hybrid DFT (HSE06) run on Al4AsSb3 (R3m) finished: lowest q = 0 optical phonon frequency ν_opt (minus sign if imaginary) = 46.52 1/cm
DFT-PBEsol run on SrMo2O4 (strontium molybdenum oxide) (I41/amd) finished: lowest q = 0 optical phonon frequency ν_opt (minus sign if imaginary) = -281.0 1/cm
DFT-PBEsol run on ScN (scandium nitride) (P63/mmc), lattice parameters set to YN values finished: lowest q = 0 optical phonon frequency ν_opt (minus sign if imaginary) = -197.7 1/cm
DFT (r2SCAN) run on SnGe4SSe4 (R3m) (remark: doubtful: it relaxed to a cell whose proportions differ from the given one's by over 8%) finished: lowest q = 0 optical phonon frequency ν_opt (minus sign if imaginary) = 34.81 1/cm
PET-OMat-S (machine-learned potential) run on InGa3BBi5 (R3m) finished: lowest q = 0 optical phonon frequency ν_opt (minus sign if imaginary) = 19.43 1/cm
DFT-PBEsol run on CuB2O4 (C2/c) (remark: not the ground state) finished: lowest q = 0 optical phonon frequency ν_opt (minus sign if imaginary) = 138.1 1/cm
DFT (LDA) run on Rb2SCl6 (Fm-3m) finished: lowest q = 0 optical phonon frequency ν_opt (minus sign if imaginary) = 64.71 1/cm, average electronic part of the relative permittivity = 4.290, static refractive index n(0) averaged over directions = 2.071, birefringence Δn (ne − no) = 0.000
PET-OMAD-S (machine-learned potential) run on ScSbO4 (Cmmm), lattice parameters set to ScBiO4 values finished: lowest q = 0 optical phonon frequency ν_opt (minus sign if imaginary) = 144.7 1/cm